At the DFT (LDA) level, Co5Cu (P-62m, No. 189) (+3.6% axial strain in the [1-100] direction) shows a magnetization M of 1.29 μB/atom.
At the PBE+U level, Li3BiFe2O6 (C2/m, No. 12) shows a magnetization M of 0.00 μB/atom.
At the PBE+U level, olivine-type CaCoGeO4 shows a magnetization M of 0.43 μB/atom.
At the SCAN level, InFeO3 (P63/mmc) (+3.6% shear strain between [0001] and [11-20]) shows a magnetization M of 0.96 μB/atom.
At the DFT (LDA) level, Ag2NiSn (F-43m, No. 216) (using the Cu2NiSn cell parameters) shows a magnetization M of 0.00 μB/atom.
At the r2SCAN+rVV10 level, Fe4Pd2AlBi (R3m, No. 160) shows a magnetization M of 1.39 μB/atom.
At the DFT (r2SCAN) level, Y3MnO6 (Cmc21, No. 36) shows a magnetization M of 0.40 μB/atom.
According to PBE+U, Y2FeSbO7 (Imma) has a magnetization M of 0.00 μB/atom.
At the DFT (r2SCAN) level, Fe4Co3Ni (Cmmm) (+1.5% uniaxial strain along [010], other dimensions held) shows a magnetization M of 2.30 μB/atom.
According to DFT (PBE), BiFeO2S (P4mm, No. 99) (+1.5% axial strain in the [110] direction) has a magnetization M of 0.00 μB/atom.
At the PBE+U level, Gd2Ru3Tl9 (Cmcm, No. 63) shows a magnetization M of 0.00 μB/atom.
According to DFT (PBE), Ti2Rh3Co3 (P-4m2) (+1.5% biaxial strain in the (001) plane) (remark: doubtful) has a magnetization M of 0.24 μB/atom.